At the r²SCAN level, MnCoSi2 (P21) shows a formation energy of -0.4 eV per atom.